DFT results

- Y4MgAuZn2 (space group R-3m): r2SCAN meta-GGA field gradient Vzz (Au) 13.5 ×10²¹ V/m², field gradient's asymmetry (Au) 0.00
- RbNa2AuO2 (space group Pnnm): r2SCAN meta-GGA field gradient Vzz (Au) -56.0 ×10²¹ V/m², field gradient's asymmetry (Au) 0.00, quadrupole coupling size (Au) 741 MHz, highest NQR line (Au) 371 MHz
- Sr2IrZn (space group R3m): r2SCAN+rVV10 field gradient Vzz (Ir) 13.9 ×10²¹ V/m², field gradient's asymmetry (Ir) 0.00, quadrupole coupling size (Ir) 274 MHz, highest NQR line (Ir) 137 MHz
- Nb2OsB2 (space group P4/mnc): r2SCAN meta-GGA field gradient Vzz (Os) -3.69 ×10²¹ V/m², field gradient's asymmetry (Os) 0.00
- Au2AlSn (space group R-3m): r2SCAN meta-GGA field gradient Vzz (Au) -17.6 ×10²¹ V/m², field gradient's asymmetry (Au) 0.00, quadrupole coupling size (Au) 233 MHz, highest NQR line (Au) 117 MHz
- Cs3NaOs2O9 (space group P63/mmc): r2SCAN meta-GGA field gradient Vzz (Os) 16.2 ×10²¹ V/m², field gradient's asymmetry (Os) 0.06
- W2RhPt (space group P4/mmm): r2SCAN meta-GGA field gradient Vzz (W) 4.73 ×10²¹ V/m², field gradient Vzz (Pt) -10.2 ×10²¹ V/m², field gradient's asymmetry (Pt) 0.00
- Fe2Ir (space group Cmcm): r2SCAN meta-GGA field gradient Vzz (Ir) 1.58 ×10²¹ V/m², field gradient's asymmetry (Ir) 0.45, quadrupole coupling size (Ir) 31.2 MHz, highest NQR line (Ir) 16.1 MHz
- LaRhAuGe2 (space group P4/nmm): r2SCAN meta-GGA field gradient Vzz (Au) -7.33 ×10²¹ V/m², field gradient's asymmetry (Au) 0.00
- HfNb2Pd5Pt4 (space group I4/mmm): r2SCAN meta-GGA field gradient Vzz (Hf) -11.3 ×10²¹ V/m², quadrupole coupling size (Hf) 922 MHz, highest NQR line (Hf) 198 MHz
- Zr2Au (space group I4/mmm): r2SCAN meta-GGA field gradient Vzz (Au) -22.1 ×10²¹ V/m², field gradient's asymmetry (Au) 0.00
- SrPtAuAl5 (space group Imm2): r2SCAN meta-GGA field gradient Vzz (Pt) -1.85 ×10²¹ V/m², field gradient's asymmetry (Pt) 0.71
- BaPt2Ge2 (space group C2/c): r2SCAN meta-GGA field gradient Vzz (Pt) -16.5 ×10²¹ V/m², field gradient's asymmetry (Pt) 0.97
- Ba2PtZn7 (space group P-4m2): r2SCAN meta-GGA field gradient Vzz (Pt) 10.0 ×10²¹ V/m², field gradient's asymmetry (Pt) 0.00
- CaMg2Au2Al2 (space group R-3m): r2SCAN meta-GGA field gradient Vzz (Au) 18.2 ×10²¹ V/m², field gradient's asymmetry (Au) 0.00, quadrupole coupling size (Au) 241 MHz, highest NQR line (Au) 121 MHz
- RbMnAuS2 (space group Cmme): r2SCAN+rVV10 field gradient Vzz (Au) -46.1 ×10²¹ V/m², field gradient's asymmetry (Au) 0.67, quadrupole coupling size (Au) 610 MHz, highest NQR line (Au) 327 MHz